## V_Ga near the HfO$_{2}$/GaAs(110) interface, 5.0 Å into the GaAs from interface 2, the lower (110) face of GaAs against HfO2, at a site bonded to 4 As
HSE06 results
remark: one site in one model; a metastable level; the defect moves or rebonds away from this site; a broken-symmetry spin state; this method missed its lab check
ε(0/-1) − E$_{VBM}$, GaAs: 0.27 eV
(0/-1) charge transition level below the CBM of GaAs: 0.98 eV
ε(0/-1) − E$_{VBM}$, a-HfO$_{2}$: 3.44 eV
depth of the (0/-1) defect level below the conduction band edge of amorphous HfO$_{2}$: 2.12 eV

## As vacancy in the interfacial region of pseudomorphic Al$_{0.25}$Ga$_{0.75}$As on GaAs(001), 7.8 Å into the Al0.25Ga0.75As from interface 2, at a site bonded to 1 Al + 3 Ga
TASK results
remark: one site in one model; one charge is only metastable; the same calculation in HSE06 missed its lab check
ε(+3/+2) − E$_{VBM}$, GaAs: -0.12 eV
ε(+3/+1) − E$_{VBM}$, GaAs: -0.31 eV
ε(+2/+1) − E$_{VBM}$, GaAs: -0.51 eV

## O vacancy near the Al$_{2}$O$_{3}$/As-terminated GaAs(001) interface, 1.8 Å into the amorphous Al2O3 from interface 1, the upper As-terminated (001) face of GaAs against Al2O3, at a site bonded to 3 Al
TASK results
remark: one site in one model; a metastable level in HSE06; the glass itself may hold the carrier; the same calculation in HSE06 missed its lab check
ε(0/-1) − E$_{VBM}$, GaAs: 1.43 eV
ε(-1/-2) − E$_{VBM}$, GaAs: 1.44 eV

## H interstitial near the interface of fully strained In$_{0.5}$Ga$_{0.5}$P on GaAs(001), 0.4 Å into the GaAs from interface 1, bonded to 1 P at charge +1, bonded to 1 Ga at charge -1
HSE06 results
remark: one site in one model; its depth differs with its charge; this method missed its lab check
ε(+1/-1) − E$_{VBM}$, GaAs: 0.85 eV
(+1/-1) charge transition level below the CBM of GaAs: 0.40 eV
ε(+1/-1) − E$_{VBM}$, In$_{0.5}$Ga$_{0.5}$P: 1.20 eV
(+1/-1) charge transition level below the CBM of In$_{0.5}$Ga$_{0.5}$P: 0.56 eV